Sr2Ag2PtO2Se2 in I4/mmm / HSE06 (remark: doubtful: it includes the strain energy of another functional's geometry) / formation enthalpy: -1.26 eV atom⁻¹
Ba2MnB2O6 in C2/m, spins ferromagnetic / PBEsol / formation enthalpy: -2.56 eV atom⁻¹